compound, space group, case, method, remark, result
BCl3 adsorbed on bare Rh(111), -, "coverage 1.01 per nm², reacted: split into BCl2 (on Rh) and Cl (on Rh), 1 B-Cl bond opened", vdW-DF2, the same calculation in r2SCAN+rVV10 missed its lab check; other products may be lower, reactive adsorption energy relative to the gas-phase molecule (negative = exothermic) -1.21 eV
gas-phase reaction Fe(dmbd)(CO)3 → Fe(dmbd)(CO)2 + CO, -, "dmbd: 2,3-dimethylbutadiene", a collision-limit estimate on PBE0-D3(BJ), not checked against measurements; a ground state's spin is unsure, "upper-bound log10 k(p→∞) at 200 °C, with k in s⁻¹ -0.6; upper-bound log10 k(p→∞) at 300 °C, with k in s⁻¹ 2.9; upper-bound log10 k(p→∞) at 400 °C, with k in s⁻¹ 5.4"
"Cu adatom (single) on Cu(100), top layer Cu_3In in composition", -, -, transition-state theory on PBEsol with r²SCAN+rVV10's prefactor, "not checked against measurements; the adatom is metastable, as it's lower once it enters or rearranges the surface; the added element's arrangement is assumed; the prefactor is assumed, and may be tenfold off", "site-exchange rate per path with a top-layer atom, 25 °C 5.3e+07 s⁻¹; site-exchange rate per path with a top-layer atom, 100 °C 5.5e+08 s⁻¹; site-exchange rate per path with a top-layer atom, 250 °C 7.9e+09 s⁻¹; site-exchange rate per path with a top-layer atom, 400 °C 3.5e+10 s⁻¹"
amorphous Al2O3 surface bearing 7.2 OH groups per nm², -, "reaction C4H10O3P* + H* → C4H10 + HO3P* at a full inhibitor layer of butylphosphonic acid (bound by BuPO3H2 + OH* → PC4H10O3* + H2O; 5.4 per nm²), slab cell with a surface area of 1.11 nm²", rev-vdW-DF2//r²SCAN+rVV10, r2SCAN+rVV10 missed its lab check on layers' densities and losses; a higher saddle may lie on the way; one patch of a glass that a learned potential made; other bonds change too; the slab has a lower form, barrier height 3.25 eV
"HfO2:(Y,Ta) in the polar Pca2₁ phase, on 3.12% and 3.12% of cation sites respectively", -, "no applied stress, one quasirandom Hf30YTaO64 supercell, single-domain homogeneous reversal, Pbcm-mediated, O crossing from one side of the cation planes to the other", DFT (PBEsol), not checked against measurements, "energy barrier for polarization reversal 164.8 meV per formula unit; ΔE between final and initial polarization states, E_final − E_initial, with dopants kept on their original sites 0.2 meV per formula unit; spontaneous polarisation along c, taken as half the switched charge 67.8 μC cm⁻²"
adsorbate layer of NH2 on Al3Ti(110) with Al termination, -, lateral cell area: 1.4 nm², RPBE//rev-vdW-DF2, not checked against measurements, "average formation energy per adsorbate at a coverage of 0.7 nm⁻², relative to gas-phase NH3 and H2 -0.69 eV; average formation energy per adsorbate at a coverage of 2.9 nm⁻², relative to gas-phase NH3 and H2 -0.64 eV; average formation energy per adsorbate at a coverage of 4.3 nm⁻², relative to gas-phase NH3 and H2 -0.54 eV; average formation energy per adsorbate at a coverage of 5.7 nm⁻², relative to gas-phase NH3 and H2 -0.43 eV"
amorphous indium gallium zinc oxide with an atomic ratio of In:Ga:Zn = 3:1:1, -, "Ga atom (bonded to 4 O at 1.82 to 1.85 Å), non-defective cell, melt-quench realization 4", DFT (r2SCAN), such values missed their lab check; a learned potential made the glass, ⁷¹Ga quadrupole coupling constant (C_Q) 10.9 MHz; asymmetry parameter of the nuclear quadrupole interaction 0.56
amorphous HfO2 surface bearing 6.7 OH groups per nm², -, "reaction O-H* + HfCp(NMe2)3 → O-Hf(C5H5)(NMe2)2* + HNMe2 (HfCp(NMe2)3 = (cyclopentadienyl)tris(dimethylamido)hafnium) at a full inhibitor layer of ethanol (bound by EtOH + OH* → C2H5O* + H2O; 5.9 per nm²), surface cell area 1.19 nm², p = 10 Pa", transition-state theory on rev-vdW-DF2//r²SCAN+rVV10, "not checked against measurements; a surface atom is drawn up, over an unknown barrier; an unconfirmed saddle; one patch of a glass that a learned potential made; with estimated vibrations", "activation energy of the reaction from the adsorbed state, from the local Arrhenius slope at 250 °C 2.41 eV; log k (base 10, k in s⁻¹) for the surface reaction from the adsorbed state at 250 °C -15.2; lg(k_rev/s⁻¹), T = 250 °C 10.5; log10 γ (γ = reaction probability per collision) at 250 °C -28.6"
bare Mo(110) surface, -, "reaction [C5H14NSi]* + Mo(NMe2)4 → NMe2* + [C5H14NSi]Mo(NMe2)3* (Mo(NMe2)4 = tetrakis(dimethylamido)molybdenum) at a full inhibitor layer of (dimethylamino)trimethylsilane (bound by SiMe3(NMe2) → SiC5H14N* + ½ H2; 2.0 per nm²), surface cell area 1.54 nm², p = 10 Pa", transition-state theory on r²SCAN+rVV10, not checked against measurements; an unconfirmed saddle; with estimated vibrations, "log10 of the forward prefactor in s⁻¹ at 250 °C, with the adsorbed state as the initial state 9.4; log k (base 10, k in s⁻¹) for the surface reaction from the adsorbed state at 250 °C -6.7"
gas-phase GeClBr fragmenting into GeBr and atomic chlorine, -, -, CCSD(T)//ωB97X-D3(BJ), not checked against measurements, bond cleavage energy at 0 K 3.97 eV
Ge-I, -, "substitutional silicon impurity neighboring a substitutional nitrogen impurity, at the measured lattice, charge -1, atom: N with 1 Si at 1.77 Å and 2 Ge at 1.97 to 1.98 Å, part of the defect", r²SCAN ΔSCF, such values missed their lab check; one k-point can split like atoms by about 0.3 eV, "N 1s binding energy minus that of nitrogen substituting for germanium in charge state -1 0.16 eV; N 1s BE shift due to initial-state effects, relative to the N-on-Ge defect at q = -1 0.02 eV; final-state screening term in ΔE_B(N 1s) relative to N_Ge(q = -1) 0.14 eV"
B5Cu3Pt9, P-62m, r2SCAN-relaxed structure, PBEsol + Boltzmann transport with a constant mean free path, the same calculation in r2SCAN missed its lab check; the mean Hall coefficient's sign depends on the scattering that is assumed; so anisotropic that a polycrystal's value can lie far from the mean, "normal Hall coefficient at 295 K (low field along a, negative for n-type conduction) -7.12 ×10⁻¹⁰ m³/C; low-field ordinary R_H (295 K, H ∥ c) 5.09 ×10⁻¹⁰ m³/C; low-field ordinary Hall constant at 295 K, averaged over field directions (positive if hole-like) -3.05 ×10⁻¹⁰ m³/C"
"amorphous Si2N2O with 1.7 NH2, 3.4 OH and 3.4 NH per nm²", -, "reaction O-H* + Ge2H6 → O-GeH3* + GeH4, 1.18 nm² cell", ωB97M-V//r²SCAN+rVV10 with a CCSD(T) cluster correction, r2SCAN+rVV10 missed its lab check on barriers; a lower path may exist; its edge-sharing tetrahedra may be unusually reactive; one patch of a glass that a learned potential made; the saddle may be that of another motion; the slab has a lower form, transition-state energy relative to the separated reactants 1.37 eV
gaseous AlO2⁺, -, "singlet, rearranged, cation of: aluminium dioxide", ωB97X-D3(BJ), a ground state's spin is unsure, closest Al-O distance 1.802 Å; angle subtended at Al by two O atoms 44 deg
Ga-Zn-O in the amorphous phase (Ga:Zn at. ratio 1:5), -, "Zn atom (bonded to 3 O; to 4 O without the defect; 1.71 Å from the defect) at an O vacancy (charge 0; the missing O was bonded to 4 Zn; nearest metals Zn at 1.5 Å, Zn at 1.7 Å, Zn at 2.0 Å, Zn at 2.1 Å and Zn at 2.8 Å)", HSE06 on r²SCAN geometries, such values missed their lab check; a learned potential made the glass, ⁶⁷Zn NQCC (C_Q) -24.8 MHz
NF3 on the clean bixbyite In2O3(111) surface, -, "coverage 0.56 per nm², reacted: split into NO (with O from the surface, on O) and 3 × F (on In), 3 F-N bonds opened", HSE06-D3//r²SCAN+rVV10, not checked against measurements; other products may be lower, reactive adsorption energy relative to the gas-phase molecule (negative = exothermic) -6.13 eV